Calculated properties

baddeleyite-type hafnium oxide, substitutional S impurity at the O site next to a substitutional Lu impurity at the Hf site, in its lowest form at each charge / DD-r2SCAN (remark: not checked against measurements) / lowest principal value of the force dipole tensor at defect charge q = +1, Fermi level at the top of the valence band (positive when it dilates the crystal) 13.3 eV / middle principal elastic dipole moment at charge +1, Fermi level at VBM (sign convention: positive expands the crystal) 18.8 eV / largest principal value of the elastic dipole tensor in charge state +1 with the Fermi level at the VBM (positive for lattice expansion) 26.2 eV
4H-SiC (space group P63mc), B on C's site next to Cl on C's site, in its lowest form at each charge / DD-r2SCAN (remark: not checked against measurements) / lowest principal value of the force dipole tensor at defect charge q = +1, Fermi level at the top of the valence band (positive when it dilates the crystal) 20.6 eV / middle principal elastic dipole moment at charge +1, Fermi level at VBM (sign convention: positive expands the crystal) 24.2 eV / largest principal value of the elastic dipole tensor in charge state +1 with the Fermi level at the VBM (positive for lattice expansion) 25.0 eV
gallium arsenide, substitutional N impurity at the As site next to Ga on the As site, in its lowest form at each charge / DD-r2SCAN / lowest principal value of the force dipole tensor at defect charge q = -2, Fermi level at the top of the valence band (positive when it dilates the crystal) -12.0 eV / middle principal elastic dipole moment at charge -2, Fermi level at VBM (sign convention: positive expands the crystal) -10.6 eV / largest principal value of the elastic dipole tensor in charge state -2 with the Fermi level at the VBM (positive for lattice expansion) -10.0 eV
monoclinic gallium oxide, substitutional Ge impurity at the Ga site next to a substitutional C impurity at the O site, in its lowest form at each charge / DD-r2SCAN (remark: the supercell may bias an open shell's anisotropy; not checked against measurements) / lowest principal elastic dipole moment at charge 0 (positive sign: defect expands the lattice) 0.2 eV / P_2 (q = 0), elastic dipole tensor eigenvalue with P_1 ≤ P_2 ≤ P_3 (positive for expansion) 4.6 eV / largest principal value of the elastic dipole tensor in charge state 0 (positive for lattice expansion) 8.0 eV
sphalerite (zinc sulfide), substitutional Ag impurity at the Zn site, in its lowest form at each charge / HSE (remark: not checked against measurements) / lowest principal elastic dipole moment at charge 0 (positive sign: defect expands the lattice) 0.5 eV / P_2 (q = 0), elastic dipole tensor eigenvalue with P_1 ≤ P_2 ≤ P_3 (positive for expansion) 4.2 eV / largest principal value of the elastic dipole tensor in charge state 0 (positive for lattice expansion) 4.2 eV
m-zirconia, vacant O site next to a substitutional Ta impurity at the Zr site, in its lowest form at each charge / DD-r2SCAN (remark: not checked against measurements) / lowest principal value of the force dipole tensor at defect charge q = -1, Fermi level at the top of the valence band (positive when it dilates the crystal) -8.0 eV / middle principal elastic dipole moment at charge -1, Fermi level at VBM (sign convention: positive expands the crystal) -4.9 eV / largest principal value of the elastic dipole tensor in charge state -1 with the Fermi level at the VBM (positive for lattice expansion) -0.5 eV
rhombohedral lanthanum aluminate (space group R-3c), substitutional Sr impurity at the La site next to a substitutional F impurity at the O site, in its lowest form at each charge / HSEsol (remark: rough, as the host's stress is far from linear; depends on the cell's size; not checked against measurements) / lowest principal elastic dipole moment at charge 0 (positive sign: defect expands the lattice) -7.5 eV / P_2 (q = 0), elastic dipole tensor eigenvalue with P_1 ≤ P_2 ≤ P_3 (positive for expansion) -5.4 eV / largest principal value of the elastic dipole tensor in charge state 0 (positive for lattice expansion) 15.9 eV
c-boron arsenide, interstitial Pt atom, in the lowest form on its migration path / r²SCAN (remark: not checked against measurements) / lowest principal elastic dipole moment at charge 0 (positive sign: defect expands the lattice) 16.6 eV / P_2 (q = 0), elastic dipole tensor eigenvalue with P_1 ≤ P_2 ≤ P_3 (positive for expansion) 19.3 eV / largest principal value of the elastic dipole tensor in charge state 0 (positive for lattice expansion) 27.7 eV